Simulation summary

When Co on Si's site in 4H-SiC (P63mc) (4H polytype, charge 0, spin 1/2, on the hexagonal site of Si, about Cs symmetry, nucleus: C with 3 Si at 1.88 to 1.90 Å and 1 Co at 1.93 Å, 1.93 Å from the atom with the most spin) is calculated with DD-PBE0 on HSE06 geometries (remark: may be spin-contaminated), the isotropic ¹³C hyperfine coupling a is -22.1 MHz, the axial ¹³C hyperfine coupling b (A∥ = a + 2b) is -7.66 MHz and the net spin on the atom (in its Voronoi cell) is -0.072 electrons.